First-principles data

amorphous HfO2 with 6.7 OH groups/nm², surface O atom (bonded to Hf, and to W of the adsorbate; 1.1 Å below the adsorbate-free surface's top heavy atom) beside intact adsorbed WCl6, θ = 0.84 nm⁻² by PBEsol ΔSCF on r2SCAN+rVV10 geometries (remark: its lab check passed, but had no case like this; one small patch, and a learned potential made the glass; at best metastable, as a reacted form is lower; a bond of the surface opens) -> BE(O 1s) relative to E_vac of the surface prior to adsorption (single-line experimental calibration) 535.53 eV, O 1s relative binding energy (substrate line set to zero) 1.02 eV
silanol-terminated SiO2 (α-cristobalite, (101) face) with 4.9 single ≡Si–OH sites per nm², surface O atom (bonded to Si, and to Si of the adsorbate; level with the adsorbate-free surface's top heavy atom) beside the adsorbed product of the step O-SiH(NMe2)2* + O3 → O-SiH(NMe2)(NMeCH2-OOOH)* (earlier: SiH(NMe2)3 binds at O-H and loses NMe2 as HNMe2), θ = 0.61 nm⁻² by PBEsol ΔSCF on r2SCAN+rVV10 geometries (remark: its lab check passed, but had no case like this; the product may have lower forms) -> BE(O 1s) relative to E_vac of the surface prior to adsorption (single-line experimental calibration) 537.77 eV, O 1s relative binding energy (substrate line set to zero) -0.17 eV
bare amorphous Al2O3, surface O atom (bonded to 2 Al, and to In of the adsorbate; 0.2 Å below the adsorbate-free surface's top heavy atom) beside reacted InMe3 (split into C2H6In (on O) and CH3 (on Al)), coverage 0.90 per nm² by r2SCAN ΔSCF on r2SCAN+rVV10 geometries (remark: its lab check passed, but had no case like this; one small patch, and a learned potential made the glass; other products may be lower) -> BE(O 1s) relative to E_vac of the surface prior to adsorption (single-line experimental calibration) 536.46 eV, O 1s relative binding energy (substrate line set to zero) -0.41 eV, initial-state term of ΔEB(O 1s) relative to the substrate line -0.16 eV, screening component of the substrate-referenced oxygen 1s binding-energy shift -0.25 eV
hydroxylated anatase TiO2(001), with 4.7 terminal OH per nm², surface O atom (bonded to H and 2 Ti; 1.1 Å below the adsorbate-free surface's top heavy atom) beside intact adsorbed ClF3, coverage 0.78 per nm² by HSE06 ΔSCF on r2SCAN+rVV10 geometries (remark: its lab check passed, but had no case like this; the real surface's full reconstruction is left out; partly dissociated, with a bond stretched by over 18%) -> BE(O 1s) relative to E_vac of the surface prior to adsorption (single-line experimental calibration) 537.39 eV, O 1s relative binding energy (substrate line set to zero) 1.63 eV